Computed values

Crystal; System; Method; Remark; Thermochemical threshold at 0 K [eV]
gas-phase ion-pair formation e⁻ + GaCl2(hfac) → GaCl(hfac)⁺ + Cl⁻ + e⁻; hfac: hexafluoroacetylacetonato; PBE0-D3(BJ)//ωB97X-D3(BJ); not checked against measurements; 8.10
the gas-phase ion-pair formation e⁻ + Ni(NMe2) → Ni⁻ + NMe2⁺ (rearranged) + e⁻; -; B2GP-PLYP-D3(BJ)//ωB97X-D3(BJ); "not checked against measurements; the double hybrid and the other functionals disagree; spin-contaminated; an electronic state is unsure"; 6.06
gas-phase dissociative ionization e⁻ + Mg(NMe2) → Mg + NMe2⁺ (rearranged) + 2 e⁻; -; PBE0-D3(BJ)//ωB97X-D3(BJ); not checked against measurements; 7.12
the gas-phase dissociative electron attachment e⁻ + P(SiMe3)Cl2 → PCl2⁻ + SiMe3; -; r2SCAN-D4//ωB97X-D3(BJ); not checked against measurements; 1.25
gas-phase dissociative ionization e⁻ + Me2S → SMe⁺ (rearranged) + CH3 + 2 e⁻; parent molecule: dimethyl sulfide; ωB97M-V//ωB97X-D3(BJ); not checked against measurements; 10.97
gas-phase dissociative ionization e⁻ + NbF4(OiPr) → NbF3(OiPr)⁺ + F + 2 e⁻; -; ωB97M-V//ωB97X-D3(BJ); not checked against measurements; 12.25
gas-phase dissociative electron attachment e⁻ + Co(MeCp)(C4H6) → Co(C4H6) + MeCp⁻; ligand: butadiene; B2GP-PLYP-D3(BJ)//ωB97X-D3(BJ); "not checked against measurements; the double hybrid and the other functionals disagree; a ground state's spin is unsure"; 3.81
gas-phase dissociative electron attachment e⁻ + TeH(OtBu) → TeH + OtBu⁻; -; ωB97M-V//ωB97X-D3(BJ); not checked against measurements; 0.25
gas-phase dissociative ionization e⁻ + CoCp(C2Me2) → CoCp⁺ + MeC≡CMe + 2 e⁻; C2Me2: 2-butyne; r2SCAN-D4//ωB97X-D3(BJ); "not checked against measurements; a ground state's spin is unsure"; 9.19
ion-pair production in the gas phase (e + TaF5(OH2) → H2O⁺ + TaF5⁻ + e); -; CCSD(T)//ωB97X-D3(BJ); not checked against measurements; 12.29
gas-phase ion-pair formation e⁻ + MgCp(SiMe3) → MgCp⁻ + SiMe3⁺ + e⁻; -; PBE0-D3(BJ)//ωB97X-D3(BJ); not checked against measurements; 7.69
gas-phase dissociative electron attachment e⁻ + GeH3(NEt2) → GeH2(NEt2)⁻ + H; -; CCSD(T)//ωB97X-D3(BJ); not checked against measurements; 1.83
the gas-phase ion-pair formation e⁻ + YCl2(OSiMe3) → YCl2⁺ + OSiMe3⁻ + e⁻; -; r2SCAN-D4//ωB97X-D3(BJ); not checked against measurements; 9.39
dissociative electron ionisation of an isolated BH2(NiPr2) molecule into BH2⁺, neutral NiPr2 and 2 outgoing electrons; -; B2GP-PLYP-D3(BJ)//ωB97X-D3(BJ); not checked against measurements; 13.72
gas-phase dissociative electron attachment e⁻ + NbPhCl4 → NbPhCl3⁻ + Cl; -; B2GP-PLYP-D3(BJ)//ωB97X-D3(BJ); not checked against measurements; 1.09
gas-phase dissociative ionization e⁻ + Cr(CO)5(NCMe) → Cr(CO)4(NCMe) + CO⁺ + 2 e⁻; NCMe: acetonitrile; ωB97M-V//ωB97X-D3(BJ); not checked against measurements; 15.66